Computed values

| crystal | system | functional | remark | outward kinetic energy left to the NH2 once it has escaped (estimated after a recoil of 4.192 eV) [eV] | outward kinetic energy left to the NH2 once it has escaped (estimated after a recoil of 5.711 eV) [eV] |
|---|---|---|---|---|---|
| GaN(10-10) fully terminated with NH2 on the top Ga atoms and H on the top N atoms, one per atom | recoil ejection of NH2 from the surface, NH2 with 1 N-Ga bond to the surface given a translational kick straight out along the normal, its N starting 0.73 Å under the highest atom, in a 0.99 nm² cell at 0 K | r2SCAN molecular dynamics | not checked against measurements | 0.14 | 1.72 |